Computed values

LaCe<sub>2</sub>Fe<sub>3</sub>Ge<sub>9</sub> (space group Fmm2) by DFT-PBEsol -> energy of formation -0.58 eV per atom
HfTa4Nb5 (space group P4/mmm) by DFT (r2SCAN) -> energy of formation 0.03 eV per atom
antiperovskite Sr<sub>3</sub>SnO (space group Pm-3m) by MACE-MPA-0 (machine-learned potential) -> energy of formation -1.57 eV per atom
ZnCu3Sn3SiP8 (space group C2) by DFT-PBEsol -> energy of formation -0.07 eV per atom
Ga5Al2Sb7 (space group I-4m2) by SevenNet-0 (machine-learned potential) -> energy of formation -0.15 eV per atom
ordered Cs<sub>2</sub>AuCuTe<sub>0.5</sub>SeS<sub>0.5</sub> (space group P1) by PET-OMAD-S (machine-learned potential) -> energy of formation -0.69 eV per atom
InSn<sub>3</sub>Se<sub>4</sub> (space group P4/mmm) by r2SCAN+SOC (remark: doubtful: it includes the strain energy of another functional's geometry) -> energy of formation -0.42 eV per atom
ordered SrSnZn<sub>0.5</sub>Cd<sub>0.5</sub>Sb<sub>2</sub> (space group Cm) by PET-OMat-S (machine-learned potential) -> energy of formation -0.41 eV per atom
Fe<sub>4</sub>Pt<sub>3</sub>Ni<sub>2</sub> (space group C2/m) by PET-OMat-S (machine-learned potential) -> energy of formation -0.17 eV per atom
Lu<sub>3</sub>NiGa<sub>2</sub>In<sub>2</sub>Ge (space group Amm2) by PET-OMat-S (machine-learned potential) -> energy of formation -0.54 eV per atom
Sr<sub>2</sub>SeBr<sub>2</sub> (space group R-3m), 2D form, 1-layer by vdW-DF-C09 -> energy of formation -2.39 eV per atom
ZrNbTiGe<sub>2</sub> (space group Cmmm) by DFT-PBEsol -> energy of formation -0.74 eV per atom
LiCu<sub>2</sub>TaSeS<sub>3</sub> (space group Cm) by hybrid DFT (HSE06) -> energy of formation -0.91 eV per atom
Ta<sub>3</sub>MoC<sub>4</sub> (space group Pm-3m) by hybrid DFT (HSE06) (remark: doubtful: it includes the strain energy of another functional's geometry) -> energy of formation -0.49 eV per atom
Cd<sub>5</sub>HgS<sub>2</sub>Se<sub>4</sub> (space group P1) by BLYP (remark: doubtful: it includes the strain energy of another functional's geometry) -> energy of formation -0.62 eV per atom
TiNb<sub>2</sub>Ge<sub>2</sub> (space group P4/mbm) by DFT-PBEsol -> energy of formation -0.62 eV per atom
PtPdTe3Se (space group P3m1), sheet, 1 layer by MACE-MPA-0 (machine-learned potential) (remark: doubtful: it includes the strain energy of another functional's geometry) -> energy of formation -0.33 eV per atom
YLuAu<sub>6</sub> (space group Pmm2) by hybrid DFT (HSE06) -> energy of formation -0.72 eV per atom
Mg3ZnGa2P2N8 (space group P1) by r2SCAN+D3(BJ)-ATM -> energy of formation -0.92 eV per atom
ordered GaSb<sub>0.875</sub>P<sub>0.125</sub> (space group P3m1) by DFT-PBEsol -> energy of formation -0.12 eV per atom
RhAg<sub>2</sub>Zn<sub>5</sub> (space group I4/mmm) by DFT (r2SCAN) -> energy of formation -0.19 eV per atom
PbCd<sub>3</sub>S<sub>4</sub> (space group Cm) by r2SCAN+SOC (remark: doubtful: it includes the strain energy of another functional's geometry) -> energy of formation -0.68 eV per atom
Cs2MoOCl5 (space group I4mm) by r2SCAN+D3(BJ) (remark: doubtful: it includes the strain energy of another functional's geometry) -> energy of formation -1.92 eV per atom
Zr<sub>4</sub>FeCu<sub>3</sub> (space group P4/mmm) by DFT-PBEsol -> energy of formation -0.14 eV per atom